Computed values

With HSE06 hybrid DFT, we obtain for InGeSe3 (P-31m) a computed E_gap of 1.23 eV.
Calculations on BeB2S4 (I-4, No. 82) with DFT (PBEsol) yield a magnetic moment of 0.00 μB per atom.
With HSE06 hybrid DFT, we obtain for Hg2Sn17 (Fd-3m, No. 227) a computed E_gap of 1.30 eV.
Calculations on ThCN (C2/m, No. 12) with r2SCAN meta-GGA yield a theoretical density of 8.42 g/cc, an energy relative to the most stable decomposition products of 30 meV/atom and a cohesive energy (E_coh) of 7.26 eV atom⁻¹.
With HSE06+D3, we obtain for (CF4)(SF4) (Cmc21, No. 36) a magnetic moment of 0.00 μB per atom.
Calculations on Sr2NbO4 (I4/mmm) with r2SCAN+rVV10 yield an atomic volume of 14.5 A^3/atom.
Calculations on gallium monoselenide (GaSe) (Fd-3m, No. 227) with HSE06 hybrid DFT yield a magnetic moment of 0.00 μB per atom.
With r2SCAN meta-GGA, we obtain for NdB2C (Pmma, No. 51) a r2SCAN plasma frequency of 5.20 eV, a r2SCAN resistivity of a square wire of width 8 nm at 300 K of 28.4 μΩ·cm, a phonon-limited resistivity at 77 K from the Ziman formula (r2SCAN) of 1.21 μΩ·cm, a Drude relaxation time at 300 K (r2SCAN) of 10.4 fs, a temperature coefficient of resistivity (TCR) due to electron-phonon scattering at 300 K of 0.481 % per K and a ρ_max/ρ_min over crystal directions in r2SCAN of 1.23.
With r2SCAN meta-GGA, we obtain for RhNbO4 (I41md, No. 109) a formation energy from the elements of -2.08 eV atom⁻¹.
With r2SCAN meta-GGA, we obtain for SrLaZnTl (P-1, No. 2) a magnetic moment of 0.00 μB per atom.
Calculations on Ti4O3NF4 (P4/mmm) with r2SCAN meta-GGA yield a theoretical density of 4.26 g/cc, an energy relative to the most stable decomposition products of 28 meV/atom, a cohesive energy (E_coh) of 6.15 eV atom⁻¹ and an electronic density of states at the Fermi level N(E_F) of 0.24 per eV per atom.
Calculations on ScZr2 (R-3m, No. 166) with r2SCAN meta-GGA yield a theoretical density of 5.31 g/cc, an energy relative to the most stable decomposition products of 49 meV/atom, a cohesive energy (E_coh) of 5.10 eV atom⁻¹ and an electronic density of states at the Fermi level N(E_F) of 1.22 per eV per atom.
With r2SCAN meta-GGA, we obtain for YZrSi2O3N3 (Cc, No. 9) a modulus of rigidity of 98 GPa and an elastic modulus of 247 GPa.
Calculations on SrRh2Al4Si2 (P4/mmm, No. 123) with r2SCAN meta-GGA yield an atomic volume of 16.8 A^3/atom.
With r2SCAN meta-GGA, we obtain for Cu6Zn2Al (Immm) a computed E_gap of 0.00 eV.
Calculations on Mo2Si2O7 (C2/m) (temperature: 300) with r2SCAN+U yield a 4-phonon to total scattering rate ratio τ_4ph⁻¹/τ_tot⁻¹ for heat-carrying modes (phonon BTE, r2SCAN+U, 300 K) of 17.0 % and a phonon mean free path at 50% cumulative lattice thermal conductivity at 300 K (BTE, r2SCAN+U) of 89.6 nm.
With HSE06 hybrid DFT, we obtain for MgIn4P4Te (Imm2, No. 44) a computed minimum direct band gap of 1.59 eV.
Calculations on Cu9Al3Ge (P63/m) with r2SCAN meta-GGA yield a second-largest principal plasma energy ħω_p as a fraction of the largest of 0.80, a solar absorptance α_s (flat surface) of 29 %, a T_vis (daylight, 10 nm thick film) of 31 %, a negative of the ratio of the real to the imaginary part of the permittivity at 633 nm of 0.48, a power reflection coefficient at 633 nm of 58 % and a reflectance contrast between polarisations at 633 nm of 1 points.
Calculations on ScIrTe (F-43m) with r2SCAN meta-GGA yield a formation energy from the elements of -1.02 eV atom⁻¹.
Calculations on MgMo6S8 (R-3) with r2SCAN meta-GGA yield a computed E_gap of 0.00 eV. Experiment gives it a band gap of 0 eV (Chevrel, a metal, no gap).
Calculations on Au5Sn6 (C2/m, No. 12) with r2SCAN meta-GGA yield an incompressibility of 58 GPa.
Calculations on a (110) slab of Re2Al (I4/mmm, No. 139) with r2SCAN meta-GGA yield a work function of 4.74 eV.
Calculations on CaAuTiNbO6 (R3, No. 146) with G₀W₀@r2SCAN yield an offset of the lowest direct bandgap above the fundamental bandgap in one-shot GW before excitonic corrections of 0.30 eV.
Calculations on TiSe2S (P21/m, No. 11) with vdW-DF-cx yield a theoretical density of 4.97 g/cc and an energy relative to the most stable decomposition products of 23 meV/atom.